DFT results

r2SCAN gives MnCdSSe in #160 (remark: doubtful: it includes the strain energy of another functional's geometry) a formation energy of -0.82 eV/atom.
PBEsol gives Nb2Se5 in #55 a formation energy of -0.38 eV/atom.
PBE predicts that Al2CuNi3 in #187 has a formation energy of -0.40 eV/atom.
MACE-MPA-0 (machine-learned potential) gives NiPtGeSi in Pm a formation energy of -0.48 eV/atom.
LDA predicts that CoRh in #166 (remark: not the ground state) has a formation energy of 0.10 eV/atom.
PBE predicts that ZrHfSi2 in #26 has a formation energy of -0.88 eV/atom.
r²SCAN+rVV10 gives Ir2Al9 in P21/c (remark: doubtful: it includes the strain energy of another functional's geometry) a formation energy of -0.53 eV/atom.
SCAN predicts that LiInO in #123 (remark: doubtful: it includes the strain energy of another functional's geometry) has a formation energy of -1.30 eV/atom.
PET-OMAD-S (machine-learned potential) gives YSc2InN4 in R3m a formation energy of -1.44 eV/atom.
PBE+U gives V2Zn4O9 in #165 a formation energy of -1.99 eV/atom.
PBE predicts that Ga4ZnMgO8 in #216 has a formation energy of -1.95 eV/atom.
r²SCAN+rVV10 gives hafnium(IV) silicate (HfSiO4) in #186 a formation energy of -3.22 eV/atom. Experimentally, HfSiO4 (hafnon (zircon structure), I41/amd) has a formation enthalpy of -2050.6 kJ/mol (298 K, drop solution calorimetry).
LDA+SOC gives WTaSe3Te in P3m1 (remark: doubtful: it includes the strain energy of another functional's geometry) a formation energy of -0.54 eV/atom.
WC gives Al2MoRh in #123 (remark: doubtful: it includes the strain energy of another functional's geometry) a formation energy of -0.49 eV/atom.
SCAN predicts that NaP in P4/mmm has a formation energy of -0.14 eV/atom.
MACE-MPA-0+D3(BJ) (machine-learned potential) predicts that Al5InAs6 in #157 has a formation energy of -0.38 eV/atom.